Computed values

Calculations on Cr1 In2 O3 (C2/m, No. 12) with r²SCAN+U yield a site magnetic moment (max.) of 2.45 μB, a magnetic polarization J of 0.00 T and a lowest energy among non-FM spin configurations, referenced to FM of -13 meV per magnetic atom.

With r2SCAN meta-GGA, we obtain for H6 La1 Rh1 (R-3m, No. 166) (no spin) a heat of formation of -0.46 eV per atom.

With r²SCAN+rVV10, we obtain for Sn2O (P4/nmm) a magnetic moment of 0.00 Bohr magnetons per atom.

With r²SCAN+U, we obtain for F11 K3 Li2 Ti2 (P4mm, No. 99) (remark: the magnetic order is undecided) a magnetic moment of 0.03 Bohr magnetons per atom.